Simulation summary

GAM run on CuAg3Hg2Sn2S4Se4 (P1) finished: ΔH_mix relative to Cu2HgSnS2Se2 (P1) and Ag2HgSnS2Se2 (P1) = 8.518 meV per atom